DFT results

Within GGA-PBEsol, the band of the bend of NH bonded to two Si (the higher in wavenumber of 2 such; one mode per cell) at the reacting site before the step N-H* + SiMe2(NMe2)2 → N-SiMe2(NMe2)* + HNMe2 on β-Si₃N₄(0001) with surface densities of 6.0 nm⁻² for NH₂ and 6.0 nm⁻² for NH (1.5 nm² cell) (remark: not checked against measurements; rough, from few k-points) is found to have an IR intensity per cell summed over both in-plane directions of 190 km/mol.
Within GGA-PBEsol, the band of the bend of CH bonded to two C and Hf (mixed with the rock of CH3 bonded to N; the 2nd highest in wavenumber of 6 such; one mode per cell) at the reacting site after the step Si-H* + HfCp(NMe2)3 → Si-Hf(C5H5)(NMe2)2* + HNMe2 on H–Si(100)(2×1) with one Si–H bond per dimer atom (1.2 nm² cell) (remark: not checked against measurements; the product may have lower forms) is found to have an IR band intensity per simulation cell (electric field along the surface normal) of 0.0 km/mol.
The band of the O-H stretch of OH bonded to two Al (one mode per cell) at the reacting site before the step O-H* + O-MoF5* → (O)2MoF4* + HF (earlier: MoF6 binds at O-H and loses F as HF) on OH-terminated α-Al₂O₃(0001) with 15.3 bridging OH nm⁻² (1.4 nm² cell) was studied in r²SCAN+rVV10 (remark: not checked against measurements), where its IR band intensity per simulation cell (electric field along the surface normal) equals 14 km/mol.
The band of the rock of CH3 bonded to N (mixed with the rock of CH3 bonded to C; the higher in wavenumber of 2 such; 2 modes per cell) at the reacting site after the step N-H* + Hf(NEtMe)4 → N-Hf(NEtMe)3* + HNEtMe on alpha-cristobalite SiO₂ (101) surface carrying 4.9 × 10¹⁴ NH₂/cm² (1.6 nm² cell) was studied in GGA-PBEsol (remark: not checked against measurements; one of several forms of this termination; the product may have lower forms), where its IR band intensity per simulation cell (electric field along the surface normal) equals 4.1 km/mol.